| Crystal | Space group | Case | Method | Remark | out-of-plane strain normal to (001) [%] |
|---|---|---|---|---|---|
| tetragonal Zr4TaN4 | I4/m, no. 87 | +2% biaxial strain parallel to (001) | r2SCAN | - | -0.933 |
| tetragonal V6AlGa | P-4m2, no. 115 | -1.5% biaxial strain parallel to (001) | PBEsol | - | 3.113 |
| tetragonal Cr4Al3 | I4/mmm, no. 139 | -0.8% biaxial strain parallel to (001) | r2SCAN | doubtful | 0.612 |
| GeSiO4 | I41md | -3% biaxial strain in the (001) plane | r2SCAN | - | 1.873 |
| Zr8C4O | P-4m2 | +1.5% biaxial strain in the (001) plane | r2SCAN | - | -0.978 |
| tetragonal SrPtGe3 | I4mm, no. 107 | -1.5% biaxial strain parallel to (001) | r2SCAN | - | 1.553 |
| tetragonal Ti4CoCu8Al3 | P4/mmm, no. 123 | +1.6% biaxial strain parallel to (001) | PBEsol | - | -2.350 |
| tetragonal BaPbTa2O6 | P4/mmm, no. 123 | +2% biaxial strain parallel to (001) | r2SCAN | - | -1.178 |
| tetragonal Al4SnSiTe2 | I-4, no. 82 | +2% biaxial strain parallel to (001) | HSE06 | - | -1.861 |
| tetragonal Sc3CoAg2 | P4/mmm, no. 123 | +0.75% biaxial strain parallel to (001) | PBEsol | - | -0.879 |
| tetragonal Fe5Co2Ni | I4/mmm, no. 139 | +2% biaxial strain parallel to (001) | r2SCAN | - | -1.919 |
| tetragonal scheelite BVO | I41/a, no. 88 | +1.6% biaxial strain parallel to (001) | HSE06 | - | -1.697 |
| tetragonal Cr5Ir | P4/mmm, no. 123 | +1.5% biaxial strain parallel to (001) | PBEsol | - | -1.359 |
| tetragonal Co4Ga | I4/m, no. 87 | -2.4% biaxial strain parallel to (001) | PBEsol | - | 3.079 |
| TaRhAu | I4mm | -1.2% biaxial strain in the (001) plane | r2SCAN | - | 1.238 |
| tetragonal calcium carbide | I4/mmm, no. 139 | +4.5% biaxial strain parallel to (001) | PBEsol | - | -0.610 |